Computed values

gaseous SeCl(OSiMe3), name: chloro(trimethylsiloxo)selenium
functional: binary-encounter-Bethe (BEB) theory on G0W0 levels//ωB97X-D3(BJ)
remark: not checked against measurements
Maxwellian-averaged ionization rate coefficient at an electron temperature of 2 eV: 5.8e-16 m³/s
Maxwellian-averaged ionization rate coefficient at an electron temperature of 3 eV: 4.6e-15 m³/s
Maxwellian-averaged ionization rate coefficient at an electron temperature of 5 eV: 3e-14 m³/s
Maxwellian-averaged ionization rate coefficient at an electron temperature of 10 eV: 1.6e-13 m³/s

oxygen interstitial near the heterointerface of an amorphous HfO2 film on amorphous SiO2, site 1.0 Å deep on the a-HfO2 side of interface 2, coordination 2 Hf + 1 O for q = +2, 2 Hf + 1 Si for q = -2
functional: HSE
remark: one site in one model; the defect moves or rebonds away from this site; this method missed its lab check
defect effective U parameter centered on charge state +1: -1.10 eV
defect effective U parameter centered on charge state 0: 2.11 eV

amorphous ternary oxide containing indium and zinc in a mole ratio of 5 to 1, O atom (neighbours In at 2.10 Å (which has 5 O), In at 2.17 Å (6 O), In at 2.24 Å (6 O), In at 2.26 Å (6 O)), defect-free, melt-quenched sample 4
functional: r2SCAN ΔSCF
remark: not checked against measurements; a learned potential made the glass
core-electron binding energy shift ΔCEBE of O 1s from the O mean in the defect-free film: 0.02 eV

hexagonal lanthanum(III) oxide (#164), Ni-for-La substitution (NiLa), charge -1, spin 1, about C3v symmetry, nucleus: Ni with 4 O at 2.00 to 2.03 Å, part of the defect and with the most spin
functional: PBEsol on HSE06 geometries
remark: transition-metal guests' couplings missed their lab check; the orbital term is left out, and may be large
⁶¹Ni anisotropic hyperfine coupling (A∥ − A_iso)/2: 1.07 MHz

interstitial O near the interface of amorphous HfO2 on amorphous Al2O3, 5.1 Å into the amorphous Al2O3 from interface 2, bonded to 2 O at charge +2, bonded to 3 Al at charge -2
functional: HSE
remark: one site in one model; a metastable level; the glass itself may hold the carrier; includes a wider rearrangement of the stack; the defect moves or rebonds away from this site; not converged with the cell's size; this method missed its lab check
defect level (-1/-2) above EV of a-HfO2: 0.50 eV
(-1/-2) charge transition level below the CBM of amorphous HfO2: 5.05 eV
defect level (-1/-2) above EV of a-Al2O3: 0.37 eV
(-1/-2) charge transition level below the CBM of amorphous Al2O3: 5.07 eV

Au_Si near the interface of HfO2/SiO2 on Si0.75Ge0.25(001) strained to the lattice constant of Si, 3.0 Å beneath interface 1 in Si0.75Ge0.25, upper (001) Si0.75Ge0.25–SiO2 interface
functional: r²SCAN
remark: one site in one model
Fermi level position above the Si0.75Ge0.25 VBM where the stable charge state changes between 0 and -1: 0.11 eV

amorphous ternary oxide containing indium and gallium in a mole ratio of 1 to 1, O atom (bonded to 1 In and 2 Ga; 2.75 Å from the defect) at interstitial H (charge +1; as a hydroxyl; nearest metals Ga at 2.4 Å, Ga at 2.4 Å, In at 2.8 Å, In at 2.9 Å and Ga at 3.0 Å)
functional: LAK on r2SCAN geometries
remark: such values missed their lab check; a learned potential made the glass; includes a lasting rearrangement of the glass
C_Q(¹⁷O): 5.15 MHz

amorphous In-Ga oxide (In:Ga = 3:1), In atom (bonded to 6 O at 2.12 to 2.36 Å) (the higher in coupling of 2 such), defect-free, quenched sample 6
functional: r²SCAN
remark: such values missed their lab check, which had only other elements; a learned potential made the glass
C_Q(¹¹⁵In): -125 MHz
electric-field-gradient (EFG) asymmetry η: 0.74

beta-gallia (#12), Re-for-Ga substitution (ReGa), 6-coordinate Ga site, mean Ga–O bond length 2.00 Å, spin-only moments 0 μB (charge +4) and 1 μB (charge +3), charge +4 in a higher-lying local minimum
functional: HSE
remark: such values missed their lab check
energy released on relaxing charge state +4 from the equilibrium geometry of charge state +3 to its own: 1.03 eV
dimensionless Huang–Rhys coupling constant S for the defect relaxing in charge state +4 from its charge +3 geometry: 29
ħΩ (charge +4, +4/+3 configuration coordinate): 29 meV
energy released on relaxing charge state +3 from the equilibrium geometry of charge state +4 to its own: 1.18 eV
dimensionless Huang–Rhys coupling constant S for the defect relaxing in charge state +3 from its charge +4 geometry: 31
ħΩ (charge +3, +4/+3 configuration coordinate): 32 meV

AlClF(ads) → AlCl(ads) + F(ads) on Al-terminated Ni2Al3(10-11)
functional: harmonic transition-state theory on r2SCAN+rVV10//rev-vdW-DF2
remark: the same calculation in rev-vdW-DF2 missed its lab check on barriers
lg(k_fwd/s⁻¹) at 200 °C: 9.3
lg(k_fwd/s⁻¹) at 300 °C: 9.9
lg(k_fwd/s⁻¹) at 400 °C: 10.3
log₁₀(k_−1/s⁻¹), reverse step, per site with θ = 1 for each reacting adsorbate, T = 300 °C: 6.9

a-In–Ga–Zn–O with cation ratio In:Ga:Zn = 1:1:2, O atom (bonded to 2 In and 2 Zn; 3.69 Å from the defect) at an O vacancy with one H 2.1 Å away (charge -1; as H on metal; the missing O was bonded to 2 Ga and 1 Zn; the metals nearest to the vacant site are Ga at 1.4 Å, Ga at 1.4 Å, Zn at 2.1 Å, In at 3.1 Å and Zn at 3.1 Å)
functional: LAK on r2SCAN geometries
remark: such values missed their lab check; a learned potential made the glass; metals trap two of the electrons, and in HSE06 such forms are almost never as stable as charge +1
C_Q(¹⁷O): -2.57 MHz

silicon vacancy (V_Si) in the vicinity of the Si(001)-Si2N2O interface, 2.3 Å deep on the Si side of interface 1, 4 Si bonds at the site
functional: TASK
remark: one site in one model; a nearby site is lower; a lower state of another sort isn't counted; includes a wider rearrangement of the stack; not converged with the cell's size; the same calculation in HSE06 missed its lab check
defect effective U parameter centered on charge state +1: 0.62 eV
defect effective U parameter centered on charge state -1: -0.46 eV

a-In–Ga–Zn–O with cation ratio In:Ga:Zn = 1:4:1, O atom (of a hydroxyl; neighbours Ga at 1.87 Å (which has 5 O), Ga at 1.98 Å (5 O); H at 0.964 Å; 0.96 Å from the defect) at interstitial H (charge +1; as a hydroxyl; nearest metals Ga at 2.5 Å, Ga at 2.5 Å, Ga at 2.8 Å, Ga at 2.8 Å and In at 3.0 Å)
functional: HSE06 on r2SCAN geometries
remark: such values missed their lab check; a learned potential made the glass
C_Q(¹⁷O): -6.99 MHz
electric-field-gradient (EFG) asymmetry η: 0.49

gas-phase ligand-exchange reaction TaBr5 + BCl3 → TaBr4Cl + BBrCl2
functional: transition-state theory with Eckart tunneling on r2SCAN-D4//ωB97X-D3(BJ)
remark: not checked against measurements
log10(k∞/cm³ molecule⁻¹ s⁻¹) at 100 °C: -17.4
log10(k∞/cm³ molecule⁻¹ s⁻¹) at 200 °C: -16.9
log10(k∞/cm³ molecule⁻¹ s⁻¹) at 300 °C: -16.5
log10(k∞/cm³ molecule⁻¹ s⁻¹) at 400 °C: -16.3

(OH + H)/AlN(10-10) at a coverage of one OH on each surface Al and one H on each surface N, reaction O-H* + AlMe3 → O-AlMe2* + CH4 (first ligand exchange), lateral cell size 0.93 nm²
functional: r2SCAN+rVV10
remark: charges from the smooth valence density
transition-state Bader charge of the reacting hydrogen atom: 0.59 e
transition-state Bader charge of the reacting aluminum atom: 2.35 e
transition-state Bader charge of the reacting carbon atom: -0.55 e

pre-reaction complex of the gas-phase protolysis Sn(CH3O)(CH3)3 + CH3OH → Sn(CH3O)2(CH3)2 + CH4, spin multiplicity 1
functional: r2SCAN-D4//ωB97X-D3(BJ)
remark: not checked against measurements
ΔH_298 with respect to the isolated reactants: -34.7 kJ mol⁻¹

rock salt GaN with As on 2.08% of the anion sites, Ga48N47As cell at its equilibrium lattice parameters
functional: HSE06 on r2SCAN+rVV10 geometries
remark: not checked against measurements
valence-band maximum relative to that of the wurtzite phase, aligned at the anions: 0.05 eV
conduction-band offset relative to the wurtzite phase, aligned at the anions: -1.36 eV

Si0.5Ge0.5(100)-(2×1), with one H on each dimer atom, then modified (added HCl: 2.4 per nm²), recoil ejection of H from the surface, kick along the outward normal to the H atom, which has 1 H-Ge bond to the surface and lies 1.84 Å below the highest atom, 1.22 nm² cell at 0 K
functional: r²SCAN
remark: Bader's method divides the host's own bonds unreliably
average net atomic charge (Bader) per Ge atom bonded to it before the recoil is applied: 0.10 e

substitutional Mo on the Co site at the coincidence-site interface of Si-terminated CoSi2(111) and elemental Ru(0001), one impurity atom per 0.86 nm², near-coincidence match of 7:13 surface cells, in-plane rotation 5.2°, misfit accommodated by straining the ruthenium 2% and 2%
functional: r²SCAN
remark: this method missed its lab check; an idealized interface, with no sites tried inside the Ru; the conductor would break within itself first
change in Griffith work of interfacial separation per solute atom (Rice-Wang, negative if embrittling), solute on the CoSi2 fracture surface: 0.90 eV
solute-induced change in the work of separation per unit area, with the solute left on the CoSi2 fracture surface: 0.17 J/m2

bare Ru(0001) surface, O atom (bonded to C, and to Ru of the surface; one of 4 alike) of intact adsorbed dicobalt hexacarbonyl tert-butylacetylene, areal coverage of 0.63 per square nanometer
functional: PBEsol ΔSCF on r2SCAN+rVV10 geometries
remark: its lab check passed, but had no case like this; partly dissociated, with a bond stretched by over 18%
O 1s binding energy (referenced to the Fermi level, calibrated to one measured line): 530.90 eV

TS3 for Si–O cleavage by HF in the SiO2 cluster model Si(OH)2F-OSiH3 in aqueous solution, 2 further explicit waters, etchant at 1 mol/L, associative path; at this point: Si-O breaks
functional: B3LYP-D4/C-PCM
Si–O(leaving group) distance: 2.236 Å
imag. freq. (abs. value): 134 1/cm

β-Si3N4 (P63/m), Hf on Si's site next to a vacancy of N, charge 0, spin 1/2, on the N site with 3 Si at a mean 1.73 Å, about Cs symmetry, nucleus: N with 3 Si at 1.73 to 1.74 Å, 5.29 Å from the atom with the most spin, mean of 2 alike
functional: r2SCAN on HSE06 geometries
¹⁴N quadrupole coupling constant e²qQ/h: -2.30 MHz
spin-up minus spin-down electron count in the atom's Voronoi cell: 0.003 electrons

H_i in a-In-W-O (In:W = 14:1)
functional: HSE
remark: a learned potential made the glass; not checked against measurements; leaves out levels buried in the valence band; some of its traps are shallow in r2SCAN, and may ionise in a larger cell
SD of the filled KS defect eigenvalue over sites, q = -1, OH plus trapped electron pair: 0.35 eV

vitreous MgSiO3, reaction Mg-O + H2 → Mg-H + H-O of one molecule with one Mg-O bond, reaction at one typical 2.21 Å bond, where the attacked Mg has 5 O ligands and the departing O binds 2 Si and 1 Mg at 90° and 120° to that bond
functional: PBE0-D3(BJ) on r2SCAN+rVV10 geometries
remark: a learned potential made the glass
calculated HOMO–LUMO gap at Γ of the initial molecule-free cell: 6.18 eV
calculated supercell band gap at Γ with the unreacted molecule nearby: 6.08 eV
calculated Γ-point band gap of the product supercell: 5.83 eV